beta-Si$_{3}$N$_{4}$ [No. 176], H–Ti defect pair (H$_{\mathrm{i}}$–Ti$_{\mathrm{Si}}$), total magnetization (μB): 1 for q = 0, 0 for q = -1, metastable minimum for q = 0 by r2SCAN => ΔQ (0/-1) 2.94 amu^½ Å, maximum atomic displacement between charge states 0 and -1 1.14 angstrom